DFT results

| Formula | Space group | Method | Remark | Result |
|---|---|---|---|---|
| Zn₇S₄Te₃ | R3m, #160 | Stillinger-Weber (force field) | - | G_VRH 35.24 GPa; modulus of elasticity (Hill average) 94.91 GPa; c11 186.8 GPa; c12 93.90 GPa; c13 67.77 GPa; c33 125.4 GPa |
| LaRhF₆ | R3̄, #148 | GGA-PBEsol | - | G_VRH 11.41 GPa; modulus of elasticity (Hill average) 18.03 GPa; c11 18.41 GPa; c12 -14.02 GPa; c13 4.52 GPa |
| AgCuAl₂ | Pmm2, #25 | PET-OMAD-S (machine-learned potential) | - | G_VRH 18.42 GPa; modulus of elasticity (Hill average) 52.21 GPa; Poisson's ratio (Voigt–Reuss–Hill average) 0.417; longitudinal wave velocity of the polycrystalline aggregate 4.507 km/s; transverse acoustic velocity v_T in polycrystalline form 1.697 km/s; Debye temperature from elastic wave velocities 234.4 K |
| LaFBrI | R3m, #160 | PET-MAD-S 1.6+D3(BJ) (machine-learned potential) | - | G_VRH 13.55 GPa; modulus of elasticity (Hill average) 34.74 GPa; c11 83.69 GPa; c12 36.42 GPa; c13 7.56 GPa; c33 24.56 GPa |
| K₂MgGeSe₄ | I4̄2m, #121 | SevenNet-0 (machine-learned potential) | - | G_VRH 7.06 GPa; modulus of elasticity (Hill average) 18.68 GPa; c11 26.53 GPa; c12 10.46 GPa; c13 8.30 GPa; c33 57.12 GPa |
| ordered GaTa₀.₅Nb₀.₅O₄ | Cm, #8 | SevenNet-0+D3(BJ) (machine-learned potential) | - | G_VRH 57.28 GPa; modulus of elasticity (Hill average) 154.5 GPa; highest Gamma-point phonon wavenumber of the calculated cell 902.9 cm^-1; excess enthalpy over a mechanical mixture of C2/m GaNbO₄ and C2/m GaTaO₄ 0.156 meV per atom; Poisson's ratio (Voigt–Reuss–Hill average) 0.349; longitudinal wave velocity of the polycrystalline aggregate 6.477 km/s |
| TiNbMoZn | P4mm, #99 | PET-OMat-S (machine-learned potential) | - | G_VRH 51.21 GPa; modulus of elasticity (Hill average) 137.2 GPa; c11 247.3 GPa; c12 109.2 GPa; c13 102.8 GPa; c33 176.5 GPa |
| PbGeO4 | Pnc2 | PET-MAD-S 1.6 (machine-learned potential) | - | G_VRH 29.84 GPa; modulus of elasticity (Hill average) 84.19 GPa; Poisson's ratio (Voigt–Reuss–Hill average) 0.411; longitudinal wave velocity of the polycrystalline aggregate 4.860 km/s; transverse acoustic velocity v_T in polycrystalline form 1.891 km/s; Debye temperature from elastic wave velocities 283.5 K |
| Hf₃PtCu₂ | P4/mmm, #123 | SevenNet-l3i5 (machine-learned potential) | - | G_VRH 31.55 GPa; modulus of elasticity (Hill average) 88.41 GPa; c11 177.2 GPa; c12 131.2 GPa; c13 138.7 GPa; c33 170.0 GPa |
| Ba₄FeCuO₆ | C2/m, #12 | GGA-PBEsol | - | G_VRH 34.56 GPa; modulus of elasticity (Hill average) 90.94 GPa; highest spin magnetic moment among all atomic sites 2.391 μ_B; Poisson's ratio (Voigt–Reuss–Hill average) 0.316; longitudinal wave velocity of the polycrystalline aggregate 4.538 km/s; transverse acoustic velocity v_T in polycrystalline form 2.355 km/s |
| ordered Na₂SnSe₁.₅S₀.₅Te | P1, #1 | GGA-PBEsol | - | G_VRH 4.59 GPa; modulus of elasticity (Hill average) 12.75 GPa; Poisson's ratio (Voigt–Reuss–Hill average) 0.389; longitudinal wave velocity of the polycrystalline aggregate 2.687 km/s; transverse acoustic velocity v_T in polycrystalline form 1.143 km/s |
| La₃Al₄Ge₂ | P6̄2m, #189 | SevenNet-l3i5 (machine-learned potential) | - | G_VRH 17.75 GPa; modulus of elasticity (Hill average) 48.54 GPa; c11 68.66 GPa; c12 49.55 GPa; c13 55.35 GPa; c33 107.7 GPa |
| CdTlPSe | R3m, #160 | PET-MAD-S 1.6 (machine-learned potential) | - | G_VRH 18.53 GPa; modulus of elasticity (Hill average) 49.61 GPa; c11 84.08 GPa; c12 37.36 GPa; c13 31.85 GPa; c33 89.91 GPa |
| Au₂HgSiTe₄ | I4̄2m, #121 | GGA-PBEsol | - | G_VRH 15.67 GPa; modulus of elasticity (Hill average) 42.92 GPa; c11 69.13 GPa; c12 47.45 GPa; c13 49.43 GPa; c33 62.76 GPa |
| Sr₂CdSe₃ | Immm, #71 | MACE-MPA-0 (machine-learned potential) | - | G_VRH 17.53 GPa; modulus of elasticity (Hill average) 46.67 GPa; Poisson's ratio (Voigt–Reuss–Hill average) 0.332; longitudinal wave velocity of the polycrystalline aggregate 3.721 km/s; transverse acoustic velocity v_T in polycrystalline form 1.867 km/s; Debye temperature from elastic wave velocities 203.2 K |
| Cu₆SnWSe₇S | R3m, #160 | PET-MAD-S 1.6 (machine-learned potential) | - | G_VRH 21.03 GPa; modulus of elasticity (Hill average) 55.75 GPa; highest Gamma-point phonon wavenumber of the calculated cell 293.2 cm^-1; excess enthalpy over a mechanical mixture of F4̄3m Cu₆SnWSe₈ and F4̄3m Cu₆SnWS₈ 4.742 meV per atom; Poisson's ratio (Voigt–Reuss–Hill average) 0.326; longitudinal wave velocity of the polycrystalline aggregate 3.681 km/s |
| Ba₂BN₂I | R3̄m, #166 | GGA-PBEsol | - | G_VRH 10.43 GPa; modulus of elasticity (Hill average) 28.82 GPa; c11 65.30 GPa; c12 34.99 GPa; c13 27.69 GPa |
| LaSeO | I4/mmm, #139 | PET-OMAD-S+D3(BJ) (machine-learned potential) | - | G_VRH 23.93 GPa; modulus of elasticity (Hill average) 62.80 GPa; c11 115.7 GPa; c12 53.34 GPa; c13 20.08 GPa; c33 94.02 GPa |
| MgYAlSi₂ | P3m1, #156 | PET-OMat-S (machine-learned potential) | - | G_VRH 43.27 GPa; modulus of elasticity (Hill average) 105.8 GPa; c11 124.4 GPa; c12 39.93 GPa; c13 36.79 GPa; c33 100.0 GPa |
| NbTiSiGe₃ | C2, #5 | PET-OMAD-S (machine-learned potential) | - | G_VRH 99.79 GPa; modulus of elasticity (Hill average) 240.5 GPa; Poisson's ratio (Voigt–Reuss–Hill average) 0.205; longitudinal wave velocity of the polycrystalline aggregate 6.201 km/s; transverse acoustic velocity v_T in polycrystalline form 3.777 km/s; Debye temperature from elastic wave velocities 500.3 K |
| CaMgGe | F4̄3m, #216 | PET-OMAD-S (machine-learned potential) | - | G_VRH 26.64 GPa; modulus of elasticity (Hill average) 66.93 GPa; c11 93.30 GPa; c12 21.96 GPa; c44 21.88 GPa; Poisson's ratio (Voigt–Reuss–Hill average) 0.256 |
| Co2Pt2CuAl | P4mm | EAM (force field) | doubtful: it relaxed to a cell whose proportions differ from the given one's by over 8% | G_VRH 52.52 GPa; modulus of elasticity (Hill average) 141.1 GPa; c11 236.7 GPa; c12 87.78 GPa; c13 129.8 GPa; c33 184.4 GPa |
| BaZn₄La | F4̄3m, #216 | PET-OMat-S (machine-learned potential) | - | G_VRH 15.86 GPa; modulus of elasticity (Hill average) 41.85 GPa; c11 64.80 GPa; c12 25.61 GPa; c44 13.76 GPa; Poisson's ratio (Voigt–Reuss–Hill average) 0.320 |
| La₃Zn₂Ge | P4/mmm, #123 | SevenNet-l3i5 (machine-learned potential) | - | G_VRH 16.20 GPa; modulus of elasticity (Hill average) 43.88 GPa; c11 60.56 GPa; c12 45.16 GPa; c13 45.06 GPa; c33 58.82 GPa |
| Ba2TiGeO6 | Fm-3m | GGA-PBEsol | - | G_VRH 115.0 GPa; modulus of elasticity (Hill average) 283.7 GPa; c11 293.8 GPa; c12 119.1 GPa; c44 138.2 GPa |
| V₆Pd₂CuAu | Amm2, #38 | SevenNet-0 (machine-learned potential) | - | G_VRH 49.40 GPa; modulus of elasticity (Hill average) 137.3 GPa; highest Gamma-point phonon wavenumber of the calculated cell 333.0 cm^-1; excess enthalpy over a mechanical mixture of I4mm V₃PdCu and I4mm V₃PdAu 2.322 meV per atom; Poisson's ratio (Voigt–Reuss–Hill average) 0.390; longitudinal wave velocity of the polycrystalline aggregate 5.420 km/s |
| MgAg₂SiSSe₃ | Cm, #8 | MACE-MPA-0 (machine-learned potential) | - | G_VRH 13.05 GPa; modulus of elasticity (Hill average) 35.88 GPa; Poisson's ratio (Voigt–Reuss–Hill average) 0.374; longitudinal wave velocity of the polycrystalline aggregate 3.824 km/s; transverse acoustic velocity v_T in polycrystalline form 1.714 km/s; Debye temperature from elastic wave velocities 196.6 K |
| Ba₂ScAsS₆ | Fm3̄m, #225 | SevenNet-0 (machine-learned potential) | - | G_VRH 22.27 GPa; modulus of elasticity (Hill average) 59.42 GPa; c11 108.7 GPa; c12 35.22 GPa; c44 15.74 GPa; highest Gamma-point phonon wavenumber of the calculated cell 384.4 cm^-1 |
| MgCd3SeTe3 | Cm | MACE-MPA-0+D3(BJ) (machine-learned potential) | - | G_VRH 11.68 GPa; modulus of elasticity (Hill average) 31.93 GPa; Poisson's ratio (Voigt–Reuss–Hill average) 0.367; longitudinal wave velocity of the polycrystalline aggregate 3.281 km/s; transverse acoustic velocity v_T in polycrystalline form 1.503 km/s; Debye temperature from elastic wave velocities 157.1 K |
| ordered NaBa₀.₅Sr₀.₅Bi | P4̄m2, #115 | PET-OMAD-S (machine-learned potential) | - | G_VRH 7.51 GPa; modulus of elasticity (Hill average) 19.81 GPa; c11 26.69 GPa; c12 16.29 GPa; c13 11.75 GPa; c33 30.48 GPa |
| ordered Cs₁.₅Li₁.₅As | R3̄m, #166 | MACE-MPA-0 (machine-learned potential) | - | G_VRH 6.57 GPa; modulus of elasticity (Hill average) 17.20 GPa; c11 23.23 GPa; c12 7.99 GPa; c13 11.93 GPa; c33 26.20 GPa |
| ZnIn₃PTe₃Se | P1, #1 | PET-MAD-S 1.6 (machine-learned potential) | - | G_VRH 20.25 GPa; modulus of elasticity (Hill average) 50.41 GPa; highest Gamma-point phonon wavenumber of the calculated cell 316.6 cm^-1; excess enthalpy over a mechanical mixture of P1 ZnIn₃PTe₄ and P1 ZnIn₃PSe₄ 4.176 meV per atom; Poisson's ratio (Voigt–Reuss–Hill average) 0.245; longitudinal wave velocity of the polycrystalline aggregate 3.325 km/s |